Calculations on polar Pca2₁ ZrO2 containing Tm on 18.8% of cation sites together with compensating O-site vacancies on 4.69% of O sites (zero stress, one Zr26Tm6O61 SQS supercell, coherent switching path through the t-phase) with r²SCAN+rVV10 (remark: not checked against measurements; the polar phase is strongly distorted; the reversed state isn't stable) yield a barrier height to the tetragonal (t) phase of 2.2 meV per formula unit.

With r2SCAN meta-GGA, we obtain for an O atom (bonded to 3 In and 1 Ga; 2.87 Å from the defect) at an O vacancy holding one H (charge +1; as H on metal; the missing O was bonded to 2 In, 1 Ga and 1 Zn; nearest metals Ga at 1.9 Å, In at 2.3 Å, Zn at 2.5 Å, In at 2.7 Å and In at 3.9 Å) in amorphous mixed oxide of indium, gallium and zinc in the atomic proportions 4:1:1 (remark: not checked against measurements; a learned potential made the glass; without the cell's charged background, about 0.2 eV higher per unit of positive charge; with the core hole its sign may differ) an initial-state O 1s binding energy relative to the average for oxygen in the defect-free film of 0.26 eV and an O 1s binding energy shift in the initial-state approximation, relative to the same atom without the defect of 0.07 eV.

With RPBE on r²SCAN geometries, we obtain for La diffusing by the vacancy mechanism in hexagonal NTa [P-6m2, No. 187] (Ta-site substitutional–vacancy pair, vacancy also on the Ta site) (remark: the same calculation in r2SCAN missed its lab check; may not be converged with the cell's size; a structure wasn't relaxed in its final electronic state) a Q at fixed vacancy concentration of 2.26 eV.

Calculations on an O atom (bonded to 2 In and 1 Ga; 3.98 Å from the defect) at interstitial H (charge -1; as a hydroxyl; nearest metals Ga at 2.4 Å, In at 2.5 Å, In at 2.8 Å, In at 3.0 Å and In at 3.6 Å) in amorphous mixed oxide of indium, gallium and zinc in the atomic proportions 3:2:1 with r2SCAN meta-GGA (remark: such values missed their lab check; a learned potential made the glass; it may ionize in a larger cell; metals trap two of the electrons, and in HSE06 such forms are almost never as stable as charge +1) yield a ¹⁷O quadrupole coupling constant (C_Q) of 5.55 MHz and a η (EFG) of 0.36.

With ωB97M-V//ωB97X-D3(BJ), we obtain for gaseous SbH(iPr)2 (name: hydridodiisopropylantimony) (remark: the ion is at best metastable) a Sb(5p) character of the attached electron's orbital at the anion's equilibrium geometry of 48 %, a C(2p) character of the attached electron's orbital at the anion's equilibrium geometry of 20 %, a H(1s) character of the attached electron's orbital at the anion's equilibrium geometry of 12 %, a C(2s) character of the attached electron's orbital at the anion's equilibrium geometry of 8 %, a portion of the geometry-optimised anion's extra-electron orbital falling outside the shells occupied in the free atoms of 10 % and an rms radius of the anion orbital holding the extra electron after geometry relaxation of 2.4 Å.

With r2SCAN meta-GGA, we obtain for Ta at an interstitial site in luzonite AlAs4Ga3 [P-43m, No. 215] (ordered alloy) (remark: the spin is unsure; a lower state may be missing) an unpaired-electron count n_unp at a net charge of +2 of 3, an unpaired-electron count n_unp at a net charge of +1 of 2, an unpaired-electron count n_unp at a net charge of 0 of 1, an unpaired-electron count n_unp at a net charge of -1 of 0.0, a Ta site-projected magnetic moment inside the PAW augmentation sphere, defect charge +2 of 1.46 Bohr magnetons and a Ta site-projected magnetic moment inside the PAW augmentation sphere, defect charge +1 of 1.00 Bohr magnetons.

With PBEsol on HSE06 geometries, we obtain for a vacancy–Ge defect pair (Vac(N)–Ge(Al)) in AlN (charge -3, spin 1/2, about Cs symmetry, nucleus: Al with 4 N at 1.81 to 1.94 Å, 3.27 Å from the atom with the most spin, mean of 2 alike) (remark: the isotropic part lacks core polarization) a ²⁷Al isotropic hyperfine coupling constant of -4.07 MHz and a b(²⁷Al) = (A∥ − A_iso)/2 of 0.24 MHz.

Calculations on AlH2(dmap) adsorbed on Ni(111) (dmap: 1-dimethylamino-2-propoxide) with r²SCAN+rVV10//rev-vdW-DF2 (remark: the same calculation in rev-vdW-DF2 missed its lab check; some starts fell apart, so it may be short-lived) yield an Ead (negative = bound) of -2.74 eV and an energy of formation from Al(s), CH4(g), H2O(g), NH3(g) and H2(g) of 1.55 eV.

Calculations on a single Ru adatom on Ta(110) with Cu in a quarter of its top layer with transition-state theory on RPBE with r²SCAN+rVV10's prefactor (remark: not checked against measurements; the added element's arrangement is assumed; the prefactor is assumed, and may be tenfold off) yield a kex per path, adatom ↔ surface atom (T = 25 °C) of 0.035 s⁻¹, a kex per path, adatom ↔ surface atom (T = 100 °C) of 23 s⁻¹, a kex per path, adatom ↔ surface atom (T = 250 °C) of 36000 s⁻¹ and a kex per path, adatom ↔ surface atom (T = 400 °C) of 2.1e+06 s⁻¹.

With r²SCAN on HSE06 geometries, we obtain for C on O's site next to Nb on Zr's site in monoclinic ZrO2 [P21/c] (charge -2, spin 1/2, on the O site with 4 Zr at a mean 2.21 Å, about C1 symmetry, nucleus: O with 3 Zr at 2.13 to 2.17 Å and 1 Nb at 2.33 Å, 2.33 Å from the atom with the most spin) a ¹⁷O nuclear quadrupole coupling e²Qq/h of -0.72 MHz and a net spin within the atom's Voronoi cell of 0.014 electrons.

With PBEsol on HSE06 geometries, we obtain for the model's 49 O atoms bonded to three Hf in the amorphous HfO2 in a stack of amorphous HfO2 on an amorphous InGa3Zn2O8 substrate (remark: atoms' shifts narrowly missed their lab check; one small model of the interface) a mean initial-state ΔBE(O 1s) relative to the a-HfO2 interior average of 0.03 eV, a min. initial-state O 1s CLS (vs. a-HfO2 interior average) of -0.40 eV and a highest initial-state contribution to the oxygen 1s binding-energy shift relative to the mean line inside the a-HfO2 of 0.40 eV.

Calculations on Cu at an interstitial site in alpha-quartz GeO2 (each chemical potential set to the energy per atom of the pure element) with HSE06 hybrid DFT (remark: a lower state may be missing; not checked against measurements) yield a defect formation enthalpy with the Fermi energy at midgap of 0.34 eV.

Calculations on substitutional Os on the Hf site in monoclinic HfO2 (charge +2, spin 1, about C1 symmetry, nucleus: O with 1 Os at 2.09 Å, 3 Hf at 2.22 to 2.30 Å and 2 O at 2.38 to 2.39 Å, 2.09 Å from the atom with the most spin) with HSE06 hybrid DFT yield a ¹⁷O A_iso of 1.36 MHz, an anisotropic ¹⁷O hyperfine coupling constant b (A∥ = a + 2b) of 3.60 MHz, a ¹⁷O nuclear quadrupole coupling e²Qq/h of -6.56 MHz, a quadrupole asymmetry parameter of 0.11, a net spin within the atom's Voronoi cell of 0.000 electrons and a PAW-sphere s spin population of the atom of -0.001 electrons.

Calculations on an extra Ar atom in amorphous Ti35Al15N50 (mean over cells) with r2SCAN meta-GGA (remark: not checked against measurements; a site's energy may be too low, if the glass itself settled; a cell of the glass isn't fully settled; the settled glass's own saddles weren't calculated, which makes the barrier unsure; a most stable site has a host atom moved to another place, and a lower one may have been missed; an unconverged hop may be higher; the glass itself settled at a site, which makes this unsure; a learned potential made the glass) yield a zero-point vibrational energy correction to the activation energy of diffusion of 0.00 eV.

With HSE06 hybrid DFT, we obtain for a Ta–La defect pair (Ta(Hf)–La(Hf)) in HfO4Zr [Pc, No. 7] (polar orthorhombic phase, Hf and Zr in alternate (001) planes, charge -1, spin 1/2, about C1 symmetry, nucleus: O with 1 Ta at 2.09 Å, 2 Zr at 2.13 to 2.26 Å and 1 Hf at 2.27 Å, 2.09 Å from the atom with the most spin) a ¹⁷O A_iso of 2.33 MHz, an anisotropic ¹⁷O hyperfine coupling constant b (A∥ = a + 2b) of -2.50 MHz, a ¹⁷O nuclear quadrupole coupling e²Qq/h of -1.65 MHz, a quadrupole asymmetry parameter of 0.76 and a net spin within the atom's Voronoi cell of 0.025 electrons.

Calculations on aqueous [Y(C2H7O7P2)(H2O)6]²⁺ (square antiprismatic, singlet, ligand bound by 2 phosphoryl O, protonated at alcohol O and phosphoryl O ×3; ligand, in any protonation state: 1-hydroxyethane-1,1-diphosphonate) with ωB97M-V/SMD//B3LYP-D4 with no outer waters yield an energy of the highest occupied molecular orbital of -10.424 eV, an E(LUMO) (may correspond to a diffuse state) of 0.343 eV, an implicit-solvent free energy of solvation of -954.6 kJ/mol and an electric dipole moment μ (centre-of-mass origin) of 22.24 D.

With ωB97X-D3(BJ), we obtain for the gas-phase protolysis IrH(PF3)4 + HCl → IrCl(PF3)4 + H2 a ΔrS(298 K, 1 bar) of -40.9 J/(mol K) and a ZPE correction to ΔH_rxn of -8.0 kJ/mol.

With rev-vdW-DF2, we obtain for the reaction SiH2Cl2* → SiH2Cl* + Cl* on Ni-terminated δ-Ni2Si(100) (axes b < a < c) precovered with 2.9 PF3 per nm² (1.05 nm² cell) (remark: this method missed its lab check on clean surfaces' barriers; the layer rearranges into a higher form than its reference, and a lower one may exist; the barrier may be too low, as DFT didn't follow the whole path) a reverse activation energy relative to the separately adsorbed products of 1.12 eV, a saddle-point energy with respect to the gaseous reactant of -0.92 eV and a change in apparent activation energy relative to the clean surface, both measured from the gas phase of 0.36 eV.

With RPBE on r²SCAN+rVV10 geometries, we obtain for a short-circuited RhAl(110)/Hf0.5Zr0.5O2(001)/RhAl(110) capacitor with a ferroelectric Pca2_1 film (monodomain ordered-alloy ferroelectric 8 cation layers thick, CsCl-type RhAl constrained to its in-plane lattice, abrupt interfaces, polarization with respect to Fm-3m fluorite) (remark: the same calculation in r2SCAN+rVV10 missed its lab check; includes any change in the interface's bonding) an electron barrier change ΔΦn upon polarization switching (away from the electrode minus toward it) of -0.67 eV.

Calculations on wurtzite-structure AlN containing 8.33 at.% zinc and 8.33 at.% hafnium relative to total cations ((0001) thin film, +3% epitaxial strain, one Al40Zn4Hf4N48 SQS supercell, lowest unconstrained path found for ferroelectric switching of 48 f.u.) with GGA-PBEsol (remark: not checked against measurements) yield a transition-state energy for polarization switching, relative to the initial polar state of 65.1 meV per formula unit.

Calculations on orthorhombic Al6Re [Cmcm, No. 63] (Al excess of 0.2 at.%) with PBEsol + transition-state theory with r²SCAN vibrations (remark: the same calculation in r2SCAN missed its lab check on diffusion in compounds; a lower path may exist; may not be converged with the cell's size) yield a local Arrhenius slope −kB ∂ln D/∂(1/T) at 300 °C for net-transport, non-tracer D of whole formula units along b of 4.19 eV, a log10 Db of whole formula units (Db in cm²/s, net transport along b, not tracer) at 100 °C of -58.0, a log10 Db of whole formula units (Db in cm²/s, net transport along b, not tracer) at 300 °C of -38.3 and a log10 Db of whole formula units (Db in cm²/s, net transport along b, not tracer) at 400 °C of -32.8.

With HSE06 on r²SCAN geometries, we obtain for an In atom (bonded to 7 O; 3.93 Å from the defect) at an O vacancy holding one H (charge +1; as H on metal; the missing O was bonded to 3 In and 1 Zn; nearest metals In at 2.0 Å, Zn at 2.0 Å, In at 2.3 Å, In at 2.4 Å and Ga at 3.2 Å) in amorphous mixed oxide of indium, gallium and zinc in the atomic proportions 2:1:1 (remark: such values missed their lab check, which had only other elements; a learned potential made the glass) a ¹¹⁵In NQCC (C_Q) of 251 MHz.

With r²SCAN+rVV10, we obtain for Y,P co-doped antipolar orthorhombic Pbca HfO2 with 9.38% Y and 9.38% P on the cation sites (fully relaxed, single Hf26Y3P3O64 SQS) (remark: not checked against measurements) an energy relative to the monoclinic phase of 44.3 meV per formula unit.

Calculations on a Hf atom (bonded to 6 O at 2.00 to 2.34 Å and 1 Cl at 2.62 Å; bonded to the added Cl; 2.9 Å into the orthorhombic Hf0.5Zr0.5O2 from the electrode's outer plane that the polarization points towards) at interstitial Cl (1.5 Å into the orthorhombic Hf0.5Zr0.5O2 from the electrode's outer plane that the polarization points towards) in a stack of TiN(111)/o-Hf0.5Zr0.5O2/TiN(111) capacitor with 5.6 excess O atoms/nm² with r²SCAN ΔSCF (remark: atoms' shifts narrowly missed their lab check; one small model of the interface; the oxide has a head-to-head domain wall; includes a wider rearrangement of the stack; atoms move off their sites; a final state screened by an electron from the metal, up to 1 eV under the poorly screened one; the oxide's binding energies are probably too high) yield a Hf 4f chemical shift with respect to HfF4 vapour (solid's binding energy from the Fermi level, vapour's from the vacuum level) of -8.24 eV.

With HSE06 on r²SCAN geometries, we obtain for an O atom (neighbours Ga at 1.89 Å (which has 4 O), Ga at 1.90 Å (4 O), Ga at 1.99 Å (4 O), Zn at 2.48 Å (4 O); 2.62 Å from the defect) at an O vacancy (charge +2; the missing O was bonded to 1 Ga and 3 Zn; nearest metals Ga at 2.2 Å, Zn at 2.7 Å, Zn at 2.8 Å, Zn at 2.8 Å and Zn at 3.1 Å) in non-crystalline Ga-Zn oxide of metal composition Ga:Zn = 1:1 (remark: such values missed their lab check; a learned potential made the glass; includes a lasting rearrangement of the glass) a ¹⁷O quadrupole coupling constant (C_Q) of 3.20 MHz and a η (EFG) of 0.35.

Calculations on the reaction Si-O + HCl → Si-Cl + H-O of one molecule with one Si-O bond in Hf2Si2O5N2 in the amorphous state (at one 1.6 Å bond picked for a low transition state and for a low product, with the attacked Si bonded to 3 O and 1 N, and the leaving O to 1 Si and 1 Hf at an angle of 137° to the bond) with r²SCAN on r²SCAN+rVV10 geometries (remark: barely checked against measurements; a learned potential made the glass; probably about 0.2 eV too low, to judge by coupled cluster on molecules; the search is unsure in glasses with a metal; the attacked bond doesn't fully break; a higher saddle may lie on the way) yield a transition-state energy relative to the gas-phase molecule and pristine glass of 0.89 eV.

Calculations on an O atom (bonded to 2 In and 2 Zn at 1.92 to 2.17 Å) in amorphous In-Zn oxide (In:Zn = 1:1) (defect-free, quenched sample 6) with r²SCAN with semicore states (remark: such values missed their lab check; a learned potential made the glass) yield a ¹⁷O quadrupole coupling constant (C_Q) of 2.04 MHz.

Calculations on polar Pca2₁ HfO2 containing Be on 3.12% of cation sites together with compensating O-site vacancies on 1.56% of O sites ((111) thin film, +2% epitaxial strain, one Hf31BeO63 SQS supercell, lowest unconstrained path found for ferroelectric switching of 32 f.u.) with r²SCAN+rVV10 yield a VTS per cation of 33.74 Å³ and a calculated band gap (at the transition state) of 4.77 eV.

Calculations on an O atom (bonded to 1 H at 0.97 Å and 3 Hf at 2.18 to 2.33 Å; bonded to the added H; 3.2 Å into the amorphous HfO2 from the interface) at interstitial H (charge +1; 4.0 Å into the amorphous HfO2 from the interface) in a stack of amorphous HfO2 on amorphous SiO2 with r²SCAN ΔSCF on HSE06 geometries (remark: atoms' shifts narrowly missed their lab check; one small model of the interface; includes a wider rearrangement of the stack) yield a core-level shift (CLS) of O 1s from its mean binding energy inside the pristine (defect-free) amorphous HfO2 of 2.20 eV.

With ωB97M-V//r²SCAN+rVV10, we obtain for the reaction O-H* + O-Hf(OH)3* → (O)2Hf(OH)2* + H2O (condensation; following O-H* + HfCl4 → O-HfCl3* + HCl and then O-HfCl3* + H2O → O-HfCl2(OH)* + HCl and then O-HfCl2(OH)* + H2O → O-HfCl(OH)2* + HCl and then O-HfCl(OH)2* + H2O → O-Hf(OH)3* + HCl; the grafted Hf is bonded to one O and two OH of the surface) on hydroxylated α-Al2O3(0001), with 15.3 bridging OH per nm² (1.37 nm² cell) (remark: not checked against measurements; the path ends above the lowest product, and the step's own rise may be far lower) an energetic span of the reaction path, desorption included (largest rise from any state to a later one) of 1.72 eV.

Calculations on the reaction Si-H* + SiH3(NMe2) → Si-SiH3* + HNMe2 (ligand exchange on a hydrogen-ended surface) on H-terminated Si(100)-(2×1) with one H per dimer atom (simulation box cross-sectional area: 1.18 nm2) with r²SCAN+rVV10 (remark: not checked against measurements) yield an activation energy from the adsorbed state of 0.91 eV, a ΔE‡ relative to separated reactants of 0.54 eV, a reverse barrier from the adsorbed products of 0.73 eV and an overall barrier for reaction and desorption, taken as the largest uphill energy difference from any earlier to any later state of 0.91 eV.

With PBEsol (partly with r²SCAN force constants) + T-matrix and Boltzmann transport, we obtain for C at an interstitial site in β-N4Si3 [P63/m, No. 176] (q = -2, w/o free-carrier scattering, directional avg.) (remark: the same calculation in r2SCAN missed its lab check on dopants that give free carriers; the defect's scattering is probably a little low; rough, as it's largely extrapolated to long waves; this method makes the pure crystal's conductivity far too high) a phonon thermal conductivity at 300 K and a defect density of 1 × 10²¹ cm⁻³ of 25.6 W/(m·K).